CuAu-I ordered InGaAs2 (P-4m2), +1.5% biaxial strain in the (001) plane, other dimensions held; HSE06; calculated electronic band gap: 0.22 eV [lab value: Ga0.5In0.5As (alloy, F-43m): band gap 0.72 eV (polycrystal, 300 K, direct, n = 5e16 to 2.5e18 cm-3, photoconductivity)]